{"compound": "Sn-substituted perovskite BaTiO3 (5 Sn on Ti sites per 8 formula units)", "system": "one quasi-random cell, stress-free, space group Amm2, pseudocubic axes a ≤ b ≤ c", "method": "DFT-LDA", "remark": "the same calculation in r2SCAN+rVV10 missed its lab check", "soft-mode frequency along the a axis [cm^-1]": 145, "wavenumber of the soft transverse optical phonon polarised along b [cm^-1]": 233, "soft-mode frequency along the c axis [cm^-1]": 233, "proportion of the ionic dielectric response along a arising from the soft phonon": 0.15, "soft-mode dielectric strength normalised to the sum over all polar phonons (E ∥ b)": 0.10, "soft-mode fraction of the ionic dielectric tensor component ε_ion,cc": 0.10}
{"compound": "anatase-structured TiO2", "system": "film with -0.5% equibiaxial strain in the (101) plane, C2/m symmetry, axes labeled as in undistorted anatase", "method": "GGA-PBEsol", "remark": "the same calculation in r2SCAN+rVV10 missed its lab check; r2SCAN+rVV10 missed a lab check of how strain shifts anatase's soft mode", "soft-mode frequency along the a axis [cm^-1]": 218, "wavenumber of the soft transverse optical phonon polarised along b [cm^-1]": 237, "soft-mode frequency along the c axis [cm^-1]": 330, "proportion of the ionic dielectric response along a arising from the soft phonon": 0.83, "soft-mode dielectric strength normalised to the sum over all polar phonons (E ∥ b)": 0.78, "soft-mode fraction of the ionic dielectric tensor component ε_ion,cc": 1}
{"compound": "perovskite SrTiO3", "system": "(001) film clamped to the lattice of SrNbO3, space group Ima2, pseudocubic axes a ≤ b", "method": "GGA-PBEsol", "remark": "the same calculation in r2SCAN+rVV10 missed its lab check; the cell is polar, so this may be a frozen ferroelectric's response; r2SCAN+rVV10 missed a lab check of how strain shifts anatase's soft mode; omits the quantum motion that keeps real SrTiO3 non-polar", "soft-mode frequency along the a axis [cm^-1]": 65, "wavenumber of the soft transverse optical phonon polarised along b [cm^-1]": 65, "soft-mode frequency along the c axis [cm^-1]": 67, "proportion of the ionic dielectric response along a arising from the soft phonon": 0.26, "soft-mode dielectric strength normalised to the sum over all polar phonons (E ∥ b)": 0.26, "soft-mode fraction of the ionic dielectric tensor component ε_ion,cc": 0.15}
{"compound": "perovskite NdLuO3", "system": "stress-free, space group Pnma, pseudocubic axes a ≤ b ≤ c", "method": "DFT-LDA", "remark": "the same calculation in r2SCAN+rVV10 missed its lab check", "soft-mode frequency along the a axis [cm^-1]": 141, "wavenumber of the soft transverse optical phonon polarised along b [cm^-1]": 141, "soft-mode frequency along the c axis [cm^-1]": 93, "proportion of the ionic dielectric response along a arising from the soft phonon": 0.17, "soft-mode dielectric strength normalised to the sum over all polar phonons (E ∥ b)": 0.17, "soft-mode fraction of the ionic dielectric tensor component ε_ion,cc": 0.31}